Simulation summary

When tetragonal Mg2Ti2Au2AgZn (P-4m2, no. 115) is calculated with HSEsol, the atomic volume is 16.4 Å³/atom. We ran DFT (r2SCAN) on trigonal Zr3Nb2WN6 (P3m1, no. 156) and found that its formation energy per atom is -1.34 eV/atom. We ran DFT (PBEsol) on monoclinic CuAlSeTe (Cc, no. 9) and found that its bulk modulus B_0 is 65 GPa. When trigonal Ge2Sn3S7Se3 (P3m1, no. 156) is calculated with rVV10, the formation energy per atom is -0.33 eV/atom. We ran DFT (r2SCAN) on trigonal TaTi2W3C3 (P3m1, no. 156) and found that its DOS within ~0.2 eV of E_F is 0.407 states/eV per atom. When monoclinic MgPb2SnSe2S2 (P2/m, no. 10) is calculated with SCAN (remark: doubtful: the cell and its end members may not have kept one structure), the formation energy referenced to the P2/m phases of MgPb2SnS4 and MgPb2SnSe4 is 17.91 meV/atom. We ran HSE06+D3(BJ) on GdHAt2 (P63/mmc) and found that its computed E_g is 2.85 eV. When In3PAsSb (P3m1) is calculated with optPBE-vdW, the formation energy per atom is -0.14 eV/atom. When Rb2NaInF6 (I4/m) is calculated with BLYP+D3(BJ) (remark: doubtful), the hole conductivity effective mass (directional harmonic mean) is 3.485 mₑ. We ran revTPSS on Ca2AuBi (Fm-3m) (-0.75% biaxial strain in the (001) plane) and found that its atomic volume is 26.5 Å³/atom. We ran DFT (PBEsol) on monoclinic MgBe2SeS2 (Cc, no. 9) (-1.2% uniaxial strain along [001]) (remark: without LO-TO splitting) and found that its top zone-centre optical mode is 564 1/cm. When unstrained Bi2S3 (orthorhombic, Pnma) is measured, the band gap is 1.3 eV. When bismuthinite (bismuth(III) sulfide) (+0.75% biaxial strain in the (100) plane) is calculated with r2SCAN+D3(BJ), the computed E_g is 1.64 eV.